First-principles data

At the r²SCAN+U level, Li5VO4F (Cc, No. 9) shows a ⟨q_Bader⟩(Li) of 0.90 e, a ⟨q_Bader⟩(V) of 2.07 e, a ⟨q_Bader⟩(O) of -1.41 e and a ⟨q_Bader⟩(F) of -0.93 e.
At the r²SCAN level, SrMg3Ag2 (P6/mmm, No. 191) shows a ⟨q_Bader⟩(Sr) of 1.35 e, a ⟨q_Bader⟩(Mg) of 1.17 e and a ⟨q_Bader⟩(Ag) of -2.42 e.
According to r²SCAN, LaGeN2 (C2/c, No. 15) has a ⟨q_Bader⟩(La) of 1.93 e, a ⟨q_Bader⟩(Ge) of 1.43 e and a ⟨q_Bader⟩(N) of -1.68 e.
At the r²SCAN level, monoclinic Mg4Zn7 shows a ⟨q_Bader⟩(Mg) of 1.52 e and a ⟨q_Bader⟩(Zn) of -0.84 e.
According to r²SCAN, Bi2ScO4Cl (P4/mmm) has a ⟨q_Bader⟩(Bi) of 1.89 e, a ⟨q_Bader⟩(Sc) of 2.17 e, a ⟨q_Bader⟩(O) of -1.29 e and a ⟨q_Bader⟩(Cl) of -0.78 e.
At the r²SCAN+rVV10 level, Ba2Sr2BiSbO (I4mm, No. 107) shows a ⟨q_Bader⟩(Ba) of 1.31 e, a ⟨q_Bader⟩(Sr) of 1.40 e, a ⟨q_Bader⟩(Bi) of -1.92 e, a ⟨q_Bader⟩(Sb) of -1.96 e and a ⟨q_Bader⟩(O) of -1.53 e.
At the r²SCAN level, CaYRh2 (Fm-3m, No. 225) shows a ⟨q_Bader⟩(Ca) of 1.26 e, a ⟨q_Bader⟩(Y) of 1.60 e and a ⟨q_Bader⟩(Rh) of -1.43 e.
According to r²SCAN, Ca2Au3Sn2 (R-3m, No. 166) has a ⟨q_Bader⟩(Ca) of 1.42 e, a ⟨q_Bader⟩(Au) of -1.03 e and a ⟨q_Bader⟩(Sn) of 0.12 e.
At the r²SCAN level, Y2IrAuC (P4/mmm) shows a ⟨q_Bader⟩(Y) of 1.83 e, a ⟨q_Bader⟩(Ir) of -0.71 e, a ⟨q_Bader⟩(Au) of -1.49 e and a ⟨q_Bader⟩(C) of -1.45 e.
According to r²SCAN, LaNiAuSn2 (P4/nmm, No. 129) has a ⟨q_Bader⟩(La) of 1.55 e, a ⟨q_Bader⟩(Ni) of -0.66 e, a ⟨q_Bader⟩(Au) of -0.88 e and a ⟨q_Bader⟩(Sn) of 0.00 e.
At the r²SCAN level, Mo6Fe11C5 (C2/m, No. 12) shows a ⟨q_Bader⟩(Mo) of 0.74 e, a ⟨q_Bader⟩(Fe) of 0.26 e and a ⟨q_Bader⟩(C) of -1.46 e.
At the r²SCAN level, Tl3HoAs2O6 (P-3m1, No. 164) shows a ⟨q_Bader⟩(Tl) of 0.72 e, a ⟨q_Bader⟩(Ho) of 2.26 e, a ⟨q_Bader⟩(As) of 1.70 e and a ⟨q_Bader⟩(O) of -1.31 e.
According to r²SCAN, MgIr2Ge (Cmcm, No. 63) has a ⟨q_Bader⟩(Mg) of 1.63 e, a ⟨q_Bader⟩(Ir) of -1.04 e and a ⟨q_Bader⟩(Ge) of 0.44 e.
At the r²SCAN level, Y2Cu2Ga3 (C2/m, No. 12) shows a ⟨q_Bader⟩(Y) of 1.58 e, a ⟨q_Bader⟩(Cu) of -0.78 e and a ⟨q_Bader⟩(Ga) of -0.53 e.
At the r²SCAN level, A15 Mo3Ge shows a ⟨q_Bader⟩(Mo) of 0.21 e and a ⟨q_Bader⟩(Ge) of -0.63 e.
According to r²SCAN, RbMoO2(AsO4) (Fddd, No. 70) has a ⟨q_Bader⟩(Rb) of 0.91 e, a ⟨q_Bader⟩(Mo) of 2.82 e, a ⟨q_Bader⟩(As) of 2.85 e and a ⟨q_Bader⟩(O) of -1.10 e.
According to r²SCAN, BiAlO4 (Cmmm, No. 65) has a ⟨q_Bader⟩(Bi) of 2.67 e, a ⟨q_Bader⟩(Al) of 2.60 e and a ⟨q_Bader⟩(O) of -1.32 e.
According to r²SCAN+rVV10, Tl2Se3 (C2/c, No. 15) has a ⟨q_Bader⟩(Tl) of 0.52 e and a ⟨q_Bader⟩(Se) of -0.35 e.
According to r²SCAN+rVV10, Zn(NH3)2(NH2)Br (P21/c) has a ⟨q_Bader⟩(Zn) of 1.18 e, a ⟨q_Bader⟩(N) of -1.23 e, a ⟨q_Bader⟩(H) of 0.41 e and a ⟨q_Bader⟩(Br) of -0.74 e.
According to r²SCAN, Ca2AlGe2 (C2/m, No. 12) has a ⟨q_Bader⟩(Ca) of 1.35 e, a ⟨q_Bader⟩(Al) of 1.32 e and a ⟨q_Bader⟩(Ge) of -2.00 e.
According to r²SCAN, MgAuZn3 (P21/m, No. 11) has a ⟨q_Bader⟩(Mg) of 1.60 e, a ⟨q_Bader⟩(Au) of -1.49 e and a ⟨q_Bader⟩(Zn) of -0.04 e.
At the r²SCAN level, BaMg2F7 (Cmmm, No. 65) shows a ⟨q_Bader⟩(Ba) of 1.75 e, a ⟨q_Bader⟩(Mg) of 1.80 e and a ⟨q_Bader⟩(F) of -0.77 e.
At the r²SCAN level, LaYGa2 (Fm-3m, No. 225) shows a ⟨q_Bader⟩(La) of 1.16 e, a ⟨q_Bader⟩(Y) of 1.48 e and a ⟨q_Bader⟩(Ga) of -1.32 e.
At the r²SCAN level, Ta14WSn (Cmmm, No. 65) shows a ⟨q_Bader⟩(Ta) of 0.12 e, a ⟨q_Bader⟩(W) of -0.86 e and a ⟨q_Bader⟩(Sn) of -0.79 e.
According to r²SCAN, Li3Ni3Sn2 (R3m, No. 160) has a ⟨q_Bader⟩(Li) of 0.84 e, a ⟨q_Bader⟩(Ni) of -0.59 e and a ⟨q_Bader⟩(Sn) of -0.38 e.
At the r²SCAN level, Ba6MgSi2 (Immm, No. 71) shows a ⟨q_Bader⟩(Ba) of 0.83 e, a ⟨q_Bader⟩(Mg) of -1.51 e and a ⟨q_Bader⟩(Si) of -1.64 e.
According to r²SCAN, PdAuIn4 (P4/mmm) has a ⟨q_Bader⟩(Pd) of -0.93 e, a ⟨q_Bader⟩(Au) of -1.12 e and a ⟨q_Bader⟩(In) of 0.51 e.
At the r²SCAN level, Ce3As2N2 (C2/m, No. 12) shows a ⟨q_Bader⟩(Ce) of 1.85 e, a ⟨q_Bader⟩(As) of -1.30 e and a ⟨q_Bader⟩(N) of -1.48 e.
At the r²SCAN level, CaHfZn2 (P4/mmm) shows a ⟨q_Bader⟩(Ca) of 1.29 e, a ⟨q_Bader⟩(Hf) of 1.15 e and a ⟨q_Bader⟩(Zn) of -1.22 e.
At the r²SCAN level, LiAc2PdO6 (P21/c) shows a ⟨q_Bader⟩(Li) of 0.90 e, a ⟨q_Bader⟩(Pd) of 1.55 e, a ⟨q_Bader⟩(Ac) of 2.30 e and a ⟨q_Bader⟩(O) of -1.17 e.
At the r²SCAN+rVV10 level, Rb2TeSe2 (Cmc21, No. 36) shows a ⟨q_Bader⟩(Rb) of 0.79 e, a ⟨q_Bader⟩(Te) of 0.16 e and a ⟨q_Bader⟩(Se) of -0.87 e.
At the r²SCAN level, Ba2ReO5(OH) (Cm, No. 8) shows a ⟨q_Bader⟩(Ba) of 1.65 e, a ⟨q_Bader⟩(Re) of 3.03 e, a ⟨q_Bader⟩(O) of -1.15 e and a ⟨q_Bader⟩(H) of 0.58 e.